According to GGA-PBE, ordered Ge0.3Si0.7 in Cm, #8 (-2.4% uniaxial deformation along [010]) has a volume of 21.1 Å³ per atom. At the r²SCAN level, MgMo4Al in C2/m (-1.2% biaxial strain in the (001) plane) shows a volume of 15.9 Å³ per atom. At the SCAN level, TiTaAl6 in Cmmm, #65 shows a volume of 15.5 Å³ per atom. According to RPBE, ordered NaMg0.5Cd0.5 in P63/mmc, #194 has a volume of 30.5 Å³ per atom.